DFT results

Compound & System & Theory & Remark & Binding energy to the surface (negative if bound) [eV] \\
\hline
PtF6* on Si-terminated PtSi(011) (b < a < c) at a preadsorbed F coverage of 5.1 nm⁻² & 1.58 nm² cell & r²SCAN+rVV10//rev-vdW-DF2 & the same calculation in rev-vdW-DF2 missed its lab check on clean surfaces; the surface itself rearranges; an adsorbed state may be short-lived & -4.76 \\